Q: What does vdW-DF-cx give for neutral tin on the germanium site (site 2 of 7) in Sn₆Ge₇Si₃ (Pm) (32-atom cell)?
A: The computed gap between the highest occupied and lowest unoccupied levels is 0.000 eV.

Task: estimate the DFT-LDA result for the (100) surface of GaB2As2Sb (Imm2) (7.1 Å film).
Answer: conduction band minimum below the vacuum level 4.67 eV

Q: What does r²SCAN give for the (001) surface of Ag3Te2 (P-421m) (15.4 Å film)?
A: The ⟨dNN⟩ is 2.809 angstrom, the slab thickness d between the centres of the outermost atoms is 13.41 angstrom and the shortest interatomic distance d_min is 2.745 angstrom.

Task: estimate the PET-OMAD-S (machine-learned potential) result for the (110) surface of Au8Zn2Sn (C2/m) (7.7 Å film) (remark: doubtful: the cells may differ in a second way, such as a distortion that only some of them made, so their differences needn't come from the stated change).
Answer: surface energy γ 0.94 J m-2

Q: What does TPSS give for TiPd₂ (I4/mmm)?
A: The density of states within about 0.4 eV of the Fermi energy is 0.632 states/eV per atom.

Q: What does GGA-PBEsol give for the (101̄0) facet of Ca₂Pd₆Sb₃ (P6̄2m) (13.2 Å film)?
A: The computed band gap is 0.00 eV.

Task: estimate the GW (G0W0 from HSE06) result for a ruthenium substitutional on zirconium in reidite (ZrSiO₄) (1 in 4).
Answer: computed gap between the highest occupied and lowest unoccupied levels 2.512 eV

Q: What does r2SCAN+SOC give for a neutral missing palladium atom (5-fold site) in CaPd₂GeSi (P4/nmm) (30-atom cell)?
A: The density of states within about 0.4 eV of the Fermi energy is 0.447 states/eV per atom.

Task: estimate the r²SCAN result for the (010) facet of YPt₂In (P2₁/m) (10.9 Å film).
Answer: surface energy γ 1.42 J m-2

Q: What does MS0 give for the (100) facet of CaIr₂In₇ (I4/mmm) (9.1 Å film)?
A: The density of states within about 0.2 eV of the Fermi energy is 0.553 states/eV per atom.

Task: estimate the GGA-PBEsol result for CsLiCuAgBr₄ (C2).
Answer: reciprocal of the direction-averaged inverse hole effective mass 1.046 m_0, highest Gamma-point phonon wavenumber of the calculated cell 312.5 cm^-1 and ΔH_mix relative to CsLiCu₂Br₄ (I222) and CsLiAg₂Br₄ (I222) 1.304 meV atom⁻¹

Task: estimate the r²SCAN result for a chlorine substitutional on selenium (next to 1 Mn, 1 Nb and 2 V) in NbVMnSe₄ (P1) (1 in 16) (remark: doubtful: the cells may differ in a second way, such as a distortion that only some of them made, so their differences needn't come from the stated change).
Answer: density of states within about 0.4 eV of the Fermi energy 0.274 states/eV per atom

Task: estimate the r2SCAN+D3(BJ) result for a sheet of NaH3O2 (Pbca) (2 layers).
Answer: conduction band minimum below the vacuum level 0.88 eV

Q: What does r²SCAN give for the (100) facet of ScMnPt₂ (I4/mmm) (4.1 Å film)?
A: The net magnetization is 1.18 μ_B/atom.

Q: What does GGA-PBEsol give for a slab cut parallel to the (010) plane of Pt₅In (about 12 Å thick, with Ni for the outermost Pt)?
A: The net magnetization is 0.24 μ_B/atom.

Task: estimate the DFT-LDA result for Bi₂Sb₂Ga₂Te₉ (C2/m).
Answer: density of states within about 0.4 eV of the Fermi energy 0.267 states/eV per atom